DFT results

With DFT-r2SCAN, we obtain for a dilute Si impurity in Mo7 Si1 W24 (space group Fm-3m) (remark: with the Si on W) a heat of solution of the dopant of 0.05 eV, a heat of solution of the dopant at saturation of 1.32 eV, a change of volume by one atom of the dopant of -3.4 Å³ and a binding energy of the dopant with a vacancy of 0.24 eV.

Calculations on a dilute Cd impurity in Cd1 Pd16 Si15 (space group Cm) with DFT-r2SCAN yield a heat of solution of the dopant of 0.22 eV, a heat of solution of the dopant at saturation of 0.26 eV, a change of volume by one atom of the dopant of 6.2 Å³ and a binding energy of the dopant with a vacancy of -0.04 eV.

With DFT-r2SCAN, we obtain for a dilute Mg impurity in Hf15 Mg1 Si16 (space group Cm) a heat of solution of the dopant of 0.65 eV, a heat of solution of the dopant at saturation of 0.96 eV, a change of volume by one atom of the dopant of 1.3 Å³ and a binding energy of the dopant with a vacancy of 0.18 eV.

With DFT-r2SCAN, we obtain for a dilute Ni impurity in Cu47 Ni1 Sn16 (space group Cm) a heat of solution of the dopant of -0.20 eV, a heat of solution of the dopant at saturation of 0.27 eV, a change of volume by one atom of the dopant of -2.4 Å³ and a binding energy of the dopant with a vacancy of 0.04 eV.

With DFT-r2SCAN, we obtain for a dilute Li solute in LiV15C8 (space group Cm) a heat of solution of the dopant of 2.45 eV, a heat of solution of the dopant at saturation of 2.45 eV, a change of volume by one atom of the dopant of 0.8 Å³ and a binding energy of the dopant with a vacancy of 0.99 eV.

With DFT-r2SCAN, we obtain for a dilute Mg solute in MgV47N24 (space group Cm) a heat of solution of the dopant of 1.07 eV, a heat of solution of the dopant at saturation of 1.15 eV, a change of volume by one atom of the dopant of 2.8 Å³ and a binding energy of the dopant with a vacancy of 0.51 eV.

Calculations on a dilute Ti impurity in B16 Sc7 Ti1 (space group P6/mmm) with DFT-r2SCAN yield a heat of solution of the dopant of -3.03 eV, a heat of solution of the dopant at saturation of 0.27 eV and a change of volume by one atom of the dopant of -4.8 Å³.

With DFT-r2SCAN, we obtain for a dilute Ru impurity in Pd16 Ru1 Si15 (space group Cm) (remark: with the Ru on Pd) a heat of solution of the dopant of -1.57 eV, a heat of solution of the dopant at saturation of 0.13 eV, a change of volume by one atom of the dopant of -2.8 Å³ and a binding energy of the dopant with a vacancy of -0.43 eV.